Q: What does r²SCAN give for Ti7Si3 (space group Im-3m, No. 229)?
A: The ρ_calc is 4.16 g/cc, the energy relative to competing phases is 242 meV per atom, the cohesive energy per atom is 5.08 eV atom⁻¹ and the electronic DOS g(E_F) is 0.69 per eV per atom.

Task: estimate the r²SCAN result for Co3Ga4 (space group R-3m, No. 166).
Answer: ρ_calc 8.41 g/cc, energy relative to competing phases 34 meV per atom, cohesive energy per atom 3.81 eV atom⁻¹ and electronic DOS g(E_F) 0.62 per eV per atom

Q: What does r²SCAN give for Ca2PdAs (space group Cmcm, No. 63)?
A: The ρ_calc is 4.10 g/cc, the energy relative to competing phases is 252 meV per atom, the cohesive energy per atom is 3.66 eV atom⁻¹ and the electronic DOS g(E_F) is 0.46 per eV per atom.

Q: What does r²SCAN give for LaNbGe3 (space group P63/mmc)?
A: The ρ_calc is 7.18 g/cc, the energy relative to competing phases is -29 meV per atom, the cohesive energy per atom is 5.07 eV atom⁻¹ and the electronic DOS g(E_F) is 0.52 per eV per atom.

Q: What does r²SCAN give for MoO (space group Pm-3m, No. 221)?
A: The ρ_calc is 7.98 g/cc, the energy relative to competing phases is 189 meV per atom, the cohesive energy per atom is 5.63 eV atom⁻¹ and the electronic DOS g(E_F) is 0.79 per eV per atom.

Task: estimate the r²SCAN result for SrCu2RhN3 (space group Pmm2).
Answer: ρ_calc 5.68 g/cc, energy relative to competing phases 225 meV per atom, cohesive energy per atom 4.26 eV atom⁻¹ and electronic DOS g(E_F) 0.33 per eV per atom

Q: What does r²SCAN give for HfTaN3 (space group P6/mmm, No. 191)?
A: The ρ_calc is 8.96 g/cc, the energy relative to competing phases is 192 meV per atom, the cohesive energy per atom is 7.10 eV atom⁻¹ and the electronic DOS g(E_F) is 0.15 per eV per atom.

Q: What does r²SCAN give for HfNb2O5 (space group P-1, No. 2)?
A: The ρ_calc is 7.34 g/cc, the energy relative to competing phases is 132 meV per atom and the cohesive energy per atom is 7.09 eV atom⁻¹.

Q: What does r²SCAN give for ScCoPdSn (space group P4/nmm, No. 129)?
A: The ρ_calc is 8.37 g/cc, the energy relative to competing phases is 14 meV per atom, the cohesive energy per atom is 4.67 eV atom⁻¹ and the electronic DOS g(E_F) is 0.33 per eV per atom.

Q: What does r²SCAN+rVV10 give for MgBe8C3N2 (space group I-4m2, No. 119)?
A: The ρ_calc is 2.57 g/cc, the energy relative to competing phases is 36 meV per atom and the cohesive energy per atom is 5.29 eV atom⁻¹.

Task: estimate the rev-vdW-DF2 result for GeAs2S (space group P-3m1, No. 164).
Answer: ρ_calc 4.69 g/cc, energy relative to competing phases 35 meV per atom and electronic DOS g(E_F) 0.12 per eV per atom

Q: What does r²SCAN+rVV10 give for RbLa2C6O6N6Cl (space group P63/m, No. 176)?
A: The ρ_calc is 3.77 g/cc, the energy relative to competing phases is -6 meV per atom and the cohesive energy per atom is 6.13 eV atom⁻¹.